Calculated properties

MoPF (P$\bar{6}$m2)
functional: rev-vdW-DF2
remark: doubtful
highest spin magnetic moment among all atomic sites: 0.448 Bohr magnetons

Ti$_2$PdZn intermetallic (P4/mmm), -3% biaxial strain in the (001) plane
functional: PBE
near-Fermi-level density of states (DOS, window half-width ≈ 0.2 eV): 1.087 states/eV per atom
mean magnitude of the group velocity on the Fermi surface: 2.378 10⁵ m/s

zirconium molybdenum nitride (Zr$_3$MoN$_4$) (Cmmm)
functional: PBEsol
maximum distance from N to its first-shell neighbors: 2.261 Å

GeSi2 (Cm), +2% uniaxial strain along [010]
functional: GFN1-xTB (tight binding)
average volume per atom: 22.9 A^3/atom

MoTi$_2$Al intermetallic (Fm$\bar{3}$m)
functional: PET-OMat-S (machine-learned potential)
K$_0$: 147 GPa

BN (P$\bar{6}$m2), -1.5% biaxial strain in the (0001) plane
functional: LDA
strain energy per atom: 14.85 meV per atom
half-trace of the in-plane stress tensor (compression negative): -18.68 GPa

GaAlB2N4 (Amm2), +1% uniaxial strain along [100]
functional: SevenNet-l3i5+D3(BJ) (machine-learned potential)
strain energy per atom: 1.166 meV per atom
stress along the uniaxial loading direction (positive for tension): 4.458 GPa

wurtzite GaAs
functional: GW (G0W0@PBE)
computed electronic band gap: 0.92 eV
measured: GaAs (F-43m): band gap 1.43 eV (bulk)

K2NiF4-type SnSr$_2$O$_4$ (I4/mmm)
functional: SCAN
hole effective mass (harmonic mean over directions): 1.376 m₀

indium gallium oxide (In$_3$GaO$_6$) (R3)
functional: PBE0
computed electronic band gap: 3.71 eV

CuAl3 (Pm-3m)
functional: PBE
average volume per atom: 15.2 A^3/atom

gallium telluride (Ga$_7$Te$_{10}$) (R32), at 8 GPa
functional: HSE06@PBE
computed electronic band gap: 1.35 eV

SnSi$_3$C$_4$ (Pmm2)
functional: r2SCAN+D3(BJ)
formation enthalpy: -0.04 eV atom⁻¹

WSeTe, two-dimensional (2D) nanosheet
functional: Stillinger-Weber (force field)
remark: without LO-TO splitting
highest Γ-point phonon frequency: 339 cm-1

ZrHfGe$_4$Si$_2$O$_{16}$ (C2/m), -2.25% biaxial strain in the (001) plane, other dimensions held
functional: PBEsol
strain energy per atom: 18.83 meV per atom
half-trace of the in-plane stress tensor (compression negative): -13.60 GPa

tungsten molybdenum sulfide (WMo$_2$S$_6$) (P3m1)
functional: rev-vdW-DF2
lattice parameter along the a axis: 3.171 Å
lattice parameter c: 18.45 Å
theoretical density: 5.871 g cm⁻³
⟨d$_{NN}$⟩: 2.412 Å

titanium nickel silicide (Ti$_3$NiSi$_4$) (Pm), at 7.5 GPa
functional: PBEsol
average volume per atom: 13.1 A^3/atom

Si$_7$C (P$\bar{4}$3m), -4.5% biaxial strain in the (001) plane
functional: MS2
average volume per atom: 16.2 A^3/atom

Sn$_4$SeS$_3$ (Pm$\bar{3}$m), on the lattice of Pb4SeS3
functional: PBEsol
⟨d$_{NN}$⟩: 2.981 Å
average of the 6 shortest interatomic distances from the Sn site: 2.981 Å

ScB$_2$N$_3$ (P3m1)
functional: PBEsol
remark: without LO-TO splitting
highest Γ-point phonon frequency: 1137 cm-1

RhCo$_2$ intermetallic (C2/m), -3% uniaxial strain along [010]
functional: rSCAN
near-Fermi-level density of states (DOS, window half-width ≈ 0.2 eV): 0.944 states/eV per atom
spin polarization near the Fermi level: -58.89 %
highest spin magnetic moment among all atomic sites: 1.960 Bohr magnetons

Ta$_3$GeSn$_2$ (P3m1)
functional: r2SCAN
theoretical density: 10.34 g cm⁻³
⟨d$_{NN}$⟩: 2.702 Å
lattice parameter along the a axis: 4.452 Å
lattice parameter c: 7.977 Å
average of the 4 shortest interatomic distances from the Ta site: 2.719 Å

Fe$_5$Co$_4$Pd intermetallic (P4/m)
functional: PBEsol
lattice parameter along the a axis: 6.373 Å
lattice parameter c: 2.819 Å
theoretical density: 9.012 g cm⁻³
⟨d$_{NN}$⟩: 2.435 Å

Fe$_2$Co$_2$Pd$_3$Ni intermetallic (P2/m), +1.6% biaxial strain in the (001) plane
functional: PET-OMat-S (machine-learned potential)
average volume per atom: 13.3 A^3/atom